DFT results

Ag2Cd8LaSn in I4_1/amd, no. 141 by DFT-r2SCAN => magnetic moment per atom 0.00 μB per atom
Ca26ZrC27Se9 in P-6m2 by B3LYP => magnetic moment per atom 0.00 μB per atom